Within r2SCAN, neutral Zn on the Sn site (Zn_Sn) in Nb4ZnSnC2 (P-6m2) (32-atom simulation cell, with respect to the elemental phases) (remark: doubtful) is found to have a defect formation energy of -0.42 eV.
Within PBEsol, a neutral Au vacancy defect (v_Au) (next to 8 Au, 2 Mg and 2 Zr) in MgZrAu6 (C2/m) (supercell size: 32 atoms) is found to have a density of states within about 0.4 eV of the Fermi energy of 0.389 states/eV per atom.
Within LDA, S at the O position (S_O) (site 2 of 2) in a sheet of ScOI (substitution level 1/8) is found to have a calculated largest gap near E_F of 1.827 eV and a calculated HOMO-LUMO energy gap ΔE_HL of 1.827 eV.
Neutral Zn on the Ge site (Zn_Ge) in ZnSnGe2O7 (C2) (supercell size: 33 atoms) was studied in HSE06, where its calculated largest gap near E_F equals 1.836 eV, its calculated HOMO-LUMO energy gap ΔE_HL equals 1.836 eV, its net spin magnetic moment per cell equals 2 Bohr magnetons and its maximum local spin moment equals 0.827 Bohr magnetons.